Calculated properties

MACE-MPA-0+D3(BJ) (machine-learned potential) gives the (11-20) facet of CuPt-ordered InAlP2 (slab thickness = 6.1 Å) a surface formation energy of 0.91 J/m2.